Computed values

compound & case & theory & remark & Arrhenius activation energy of the forward reaction (250 °C) [eV] & log10 of the rate constant of the forward reaction in s⁻¹ (250 °C) & log10 of the reverse rate constant in s⁻¹ (250 °C) & Arrhenius activation energy of desorption of the gaseous product (250 °C) [eV] & log10 of the rate constant of desorption of the gaseous product in s⁻¹ (250 °C) \\
\hline
amorphous HfO2 with 6.7 OH per nm² & reaction C3H7O* + H* → iPrOH at a full inhibitor layer of isopropanol (bound by iPrOH + OH* → C3H7O* + H2O; 5.0 per nm²), 1.19 nm² cell & transition-state theory on rev-vdW-DF2//r2SCAN+rVV10 & r2SCAN+rVV10 missed its lab check on layers' densities and losses; one patch of a glass that a learned potential made & 0.38 & 9.5 & 10.2 & 0.72 & 10.7 \\